Simulation summary

When 2H-VTe₂ is calculated with r2SCAN with spin–orbit coupling, the orbital moments (spins along c, Te) is 0.010 μB, the orbital moments (spins along a, V) is 0.016 μB and the orbital moments (spins along a, Te) is 0.015 μB.
We ran r2SCAN meta-GGA on the 197Au nuclear gamma resonance (NGR) spectrum of Th₂AuSi₃ (P6̄m2) and found that its quadrupole splitting (Au) is 3.12 mm/s, its field gradient Vzz (Au) is 29.4 ×10²¹ V/m² and its field gradient's asymmetry (Au) is 0.00.
When NiCo₄S₈ (F4̄3m) is calculated with r2SCAN meta-GGA (remark: The state that began with all its spins parallel has lost its moments, and lies 3.7 meV per spin above this order in r2SCAN, which is far less than parallel spins do in the model. So its spins don't follow the model, and none of these values can be relied on), the mean spins with what they induce (Ni) is 0.77 μB.
We ran r2SCAN meta-GGA on UOs₃ (Pm3̄m) and found that its field gradient Vzz (Os) is -12.5 ×10²¹ V/m², its field gradient's asymmetry (Os) is 0.00, its quadrupole coupling size (Os) is 260 MHz and its highest NQR line (Os) is 130 MHz.
We ran r2SCAN with HSE06 band edges on a calcium-on-barium antisite in Ba₃Ca₂Si₂N₆ (C2/c) (site 4e at 0 0.1 0.25, in the growth that favours it most) and found that its formation energy with Fermi level at valence band top (charge +1) is 0.12 eV and its formation energy with Fermi level at valence band top (charge 0) is 0.32 eV.
We ran r2SCAN with spin–orbit coupling on Ba2MgIrO6 (Fm-3m) and found that its orbital moments (spins along c, Ir) is -0.025 μB, its orbital moments (spins along c, O) is 0.011 μB, its orbital moments (spins along a, Ir) is -0.021 μB and its orbital moments (spins along a, O) is 0.011 μB.
When Ni₂In deposited on 6H-SiC(0001̄) is calculated with r2SCAN meta-GGA, the interface energy is 0.87 J/m².
We ran r2SCAN with spin–orbit coupling on Ac₂MgCrO₆ (P2₁/c) and found that its orbital moments (spins along [1 0 0.23], Cr) is -0.010 μB.
When Zr₂Fe₃Ni (P6₃/mmc) is calculated with r2SCAN with spin–orbit coupling, the orbital moments (spins along c, Zr) is -0.009 μB, the orbital moments (spins along c, Fe) is 0.050 μB, the orbital moments (spins along a, Zr) is -0.008 μB and the orbital moments (spins along a, Fe) is 0.047 μB.
We ran r2SCAN with spin–orbit coupling on FeCo2Ni (Cmme) and found that its magnetic anisotropy constant is 0.54 MJ/m³, its magnetic anisotropy energy is 0.037 meV per magnetic atom, its magnetic anisotropy field is 0.71 T, its magnetic hardness parameter is 0.43 and its bound on the energy product is 675 kJ/m³.
We ran r2SCAN meta-GGA on Co₃Ni₁₂Al (P4/mmm) and found that its mean Bader charge (Co) is 0.24 e, its mean Bader charge (Ni) is -0.23 e and its mean Bader charge (Al) is 2.05 e.
When HgNb₂O₆ (C2/m) is calculated with r2SCAN meta-GGA, the field gradient Vzz (Hg) is -35.0 ×10²¹ V/m², the field gradient's asymmetry (Hg) is 0.34, the quadrupole coupling size (Hg) is 327 MHz and the highest NQR line (Hg) is 167 MHz.
We ran r2SCAN+rVV10 on Cs₂NbAt₂Br₄ (I4/mmm) and found that its net magnetic moment is 0.11 μB/atom.
We ran r2SCAN meta-GGA on YbMgAu (Pnma) and found that its quadrupole coupling size (Au) is 192 MHz and its highest NQR line (Au) is 108 MHz.
When La₈CoIrPt₂ (P2/m) is calculated with r2SCAN meta-GGA, the field gradient Vzz (Ir) is 25.1 ×10²¹ V/m² and the field gradient's asymmetry (Ir) is 0.58.
When the 197Au nuclear gamma resonance (NGR) spectrum of LaPdAuSn (P6₃mc) is calculated with r2SCAN meta-GGA, the quadrupole splitting (Au) is 0.66 mm/s, the field gradient Vzz (Au) is 6.26 ×10²¹ V/m² and the field gradient's asymmetry (Au) is 0.00.